First-principles data

Task: estimate the r²SCAN result for the (010) face of monazite-type lanthanum orthoarsenate (P2_1/c) (remark: on (010), next to La and O).
Answer: DFT-r2SCAN reaction barrier for H2 dissociation from the adsorbed molecular precursor 1.98 eV, dissociative adsorption barrier of gas-phase H2 (r2SCAN) 1.872 eV and transition-state (TS) energy for H2 splitting at the r2SCAN level 1.87 eV

Task: estimate the r²SCAN result for the (111) face of scandium gallium arsenide Sc2GaAs (Cmcm) (remark: on (111), next to Sc).
Answer: DFT-r2SCAN reaction barrier for H2 dissociation from the adsorbed molecular precursor 0.27 eV and transition-state (TS) energy for H2 splitting at the r2SCAN level -0.01 eV

Task: estimate the r²SCAN result for the (110) face of PrRh2Zn4 intermetallic (P4_2/mnm) (remark: on (110), next to Rh).
Answer: DFT-r2SCAN reaction barrier for H2 dissociation from the adsorbed molecular precursor 0.03 eV, r2SCAN dissociative adsorption energy of H2 (adjacent fragments) -0.61 eV and transition-state (TS) energy for H2 splitting at the r2SCAN level -0.36 eV

Task: estimate the r²SCAN result for the (105) face of LaPtSn2 intermetallic (Immm) (remark: on (105), next to La).
Answer: DFT-r2SCAN reaction barrier for H2 dissociation from the adsorbed molecular precursor 0.48 eV, dissociative adsorption barrier of gas-phase H2 (r2SCAN) 0.31 eV and transition-state (TS) energy for H2 splitting at the r2SCAN level 0.31 eV

Q: What does r²SCAN give for the (112) face of D022 hafnium trialuminide (I4/mmm) (remark: on (112), next to Hf)?
A: The DFT-r2SCAN reaction barrier for H2 dissociation from the adsorbed molecular precursor is 0.29 eV and the transition-state (TS) energy for H2 splitting at the r2SCAN level is -0.27 eV.

Task: estimate the r²SCAN result for the (121) surface of YNiO3 (Pnma) (remark: on (121), next to O and Y).
Answer: DFT-r2SCAN reaction barrier for H2 dissociation from the adsorbed molecular precursor 0.39 eV, dissociative adsorption barrier of gas-phase H2 (r2SCAN) 0.247 eV and transition-state (TS) energy for H2 splitting at the r2SCAN level 0.25 eV

Task: estimate the r²SCAN result for the (10-11) surface of Cu4InP10 (R3m) (remark: on the CuP3 side of (10−11), nearest to P).
Answer: DFT-r2SCAN reaction barrier for H2 dissociation from the adsorbed molecular precursor 0.59 eV, dissociative adsorption barrier of gas-phase H2 (r2SCAN) 0.414 eV and transition-state (TS) energy for H2 splitting at the r2SCAN level 0.41 eV

Task: estimate the r²SCAN result for the (10-14) surface of LaNi3Ge2 (P63/mmc) (remark: on (10−14), next to Ni).
Answer: DFT-r2SCAN reaction barrier for H2 dissociation from the adsorbed molecular precursor 0.09 eV and transition-state (TS) energy for H2 splitting at the r2SCAN level -0.29 eV

Task: estimate the r²SCAN result for the (10-1) face of copper magnesium oxide CuMg5O6 (C2/m) (remark: on (10−1), next to Cu and O).
Answer: DFT-r2SCAN reaction barrier for H2 dissociation from the adsorbed molecular precursor 0.97 eV, dissociative adsorption barrier of gas-phase H2 (r2SCAN) 0.902 eV, r2SCAN dissociative adsorption energy of H2 (adjacent fragments) 0.53 eV and transition-state (TS) energy for H2 splitting at the r2SCAN level 0.90 eV

Q: What does r²SCAN give for the (011) face of sodium manganese oxide Na4MnO4 (P-1) (remark: on (011), next to Na and O)?
A: The DFT-r2SCAN reaction barrier for H2 dissociation from the adsorbed molecular precursor is 0.27 eV, the dissociative adsorption barrier of gas-phase H2 (r2SCAN) is 0.139 eV, the r2SCAN dissociative adsorption energy of H2 (adjacent fragments) is 0.05 eV and the transition-state (TS) energy for H2 splitting at the r2SCAN level is 0.14 eV.

Task: estimate the r²SCAN result for the (110) face of Fe4Co intermetallic (I4/mmm) (remark: on (110), next to Fe).
Answer: DFT-r2SCAN reaction barrier for H2 dissociation from the adsorbed molecular precursor 0.00 eV, r2SCAN dissociative adsorption energy of H2 (adjacent fragments) -1.51 eV and transition-state (TS) energy for H2 splitting at the r2SCAN level -0.35 eV

Task: estimate the r²SCAN result for the (11-20) face of Ho2In intermetallic (P6_3/mmc) (remark: on (11−20), next to Ho).
Answer: DFT-r2SCAN reaction barrier for H2 dissociation from the adsorbed molecular precursor 0.07 eV, r2SCAN dissociative adsorption energy of H2 (adjacent fragments) -1.58 eV and transition-state (TS) energy for H2 splitting at the r2SCAN level -0.14 eV

Q: What does r²SCAN give for the (100) face of dicerium tritelluride (Ce2Te3) (Pnma) (remark: on (100), next to Ce and Te)?
A: The DFT-r2SCAN reaction barrier for H2 dissociation from the adsorbed molecular precursor is 1.03 eV, the dissociative adsorption barrier of gas-phase H2 (r2SCAN) is 0.919 eV, the r2SCAN dissociative adsorption energy of H2 (adjacent fragments) is 0.68 eV and the transition-state (TS) energy for H2 splitting at the r2SCAN level is 0.92 eV.

Task: estimate the r²SCAN result for the (001) face of YPS (Pnma) (remark: on (001), next to S and Y).
Answer: DFT-r2SCAN reaction barrier for H2 dissociation from the adsorbed molecular precursor 2.04 eV, dissociative adsorption barrier of gas-phase H2 (r2SCAN) 1.962 eV, r2SCAN dissociative adsorption energy of H2 (adjacent fragments) 1.94 eV and transition-state (TS) energy for H2 splitting at the r2SCAN level 1.96 eV

Task: estimate the r²SCAN result for the (102) face of magnesium zinc telluride MgZn3Te4 (I-42m) (remark: on (102), next to Te and Zn).
Answer: DFT-r2SCAN reaction barrier for H2 dissociation from the adsorbed molecular precursor 1.41 eV, dissociative adsorption barrier of gas-phase H2 (r2SCAN) 1.321 eV, r2SCAN dissociative adsorption energy of H2 (adjacent fragments) 1.24 eV and transition-state (TS) energy for H2 splitting at the r2SCAN level 1.32 eV

Task: estimate the r²SCAN result for the (11-20) face of silver copper gallium oxide AgCuGa2O4 (P-6m2) (remark: on (11−20), next to Ag and O).
Answer: DFT-r2SCAN reaction barrier for H2 dissociation from the adsorbed molecular precursor 0.71 eV, dissociative adsorption barrier of gas-phase H2 (r2SCAN) 0.605 eV and transition-state (TS) energy for H2 splitting at the r2SCAN level 0.61 eV

Q: What does r²SCAN give for the (101) surface of CuZn2AlS4 (I-42m) (remark: on (101), next to S and Zn)?
A: The DFT-r2SCAN reaction barrier for H2 dissociation from the adsorbed molecular precursor is 0.45 eV, the dissociative adsorption barrier of gas-phase H2 (r2SCAN) is 0.34 eV and the transition-state (TS) energy for H2 splitting at the r2SCAN level is 0.34 eV.

Q: What does r²SCAN give for the (131) face of yttrium germanide YGe3 (Cmcm) (remark: on (131), next to Ge and Y)?
A: The DFT-r2SCAN reaction barrier for H2 dissociation from the adsorbed molecular precursor is 0.64 eV, the dissociative adsorption barrier of gas-phase H2 (r2SCAN) is 0.43 eV, the r2SCAN dissociative adsorption energy of H2 (adjacent fragments) is 0.02 eV and the transition-state (TS) energy for H2 splitting at the r2SCAN level is 0.43 eV.

Task: estimate the r²SCAN result for the (001) face of Hf8C3N4 (C2/m) (remark: on the Hf4CN3 side of (001), next to C and Hf).
Answer: DFT-r2SCAN reaction barrier for H2 dissociation from the adsorbed molecular precursor 0.26 eV, dissociative adsorption barrier of gas-phase H2 (r2SCAN) 0.07 eV, r2SCAN dissociative adsorption energy of H2 (adjacent fragments) -0.35 eV and transition-state (TS) energy for H2 splitting at the r2SCAN level 0.07 eV

Q: What does r²SCAN give for the (100) face of Bi2MoO10Te2 (C2/c) (remark: on (100), nearest to O)?
A: The DFT-r2SCAN reaction barrier for H2 dissociation from the adsorbed molecular precursor is 1.11 eV, the dissociative adsorption barrier of gas-phase H2 (r2SCAN) is 1.053 eV and the transition-state (TS) energy for H2 splitting at the r2SCAN level is 1.05 eV.

Task: estimate the r²SCAN result for the (10-10) face of akdalaite (Al5O8H) (remark: on (10−10), next to Al and O).
Answer: DFT-r2SCAN reaction barrier for H2 dissociation from the adsorbed molecular precursor 1.12 eV, dissociative adsorption barrier of gas-phase H2 (r2SCAN) 1.059 eV and transition-state (TS) energy for H2 splitting at the r2SCAN level 1.06 eV

Task: estimate the r²SCAN result for the (010) face of titanium niobium carbide Ti2NbC3 (Pnma) (remark: on (010), next to C and Ti).
Answer: DFT-r2SCAN reaction barrier for H2 dissociation from the adsorbed molecular precursor 0.71 eV, dissociative adsorption barrier of gas-phase H2 (r2SCAN) 0.57 eV, r2SCAN dissociative adsorption energy of H2 (adjacent fragments) 0.52 eV and transition-state (TS) energy for H2 splitting at the r2SCAN level 0.57 eV

Q: What does r²SCAN give for the (100) face of barium gallium aluminum telluride BaGaAlTe4 (P4/nbm) (remark: on (100), nearest to Ga and Te)?
A: The DFT-r2SCAN reaction barrier for H2 dissociation from the adsorbed molecular precursor is 1.48 eV, the dissociative adsorption barrier of gas-phase H2 (r2SCAN) is 1.388 eV and the transition-state (TS) energy for H2 splitting at the r2SCAN level is 1.39 eV.

Task: estimate the r²SCAN result for the (112) face of scandium nickel silicide Sc3Ni7Si4 (C2/m) (remark: on (112), next to Ni).
Answer: DFT-r2SCAN reaction barrier for H2 dissociation from the adsorbed molecular precursor 0.28 eV and transition-state (TS) energy for H2 splitting at the r2SCAN level -0.15 eV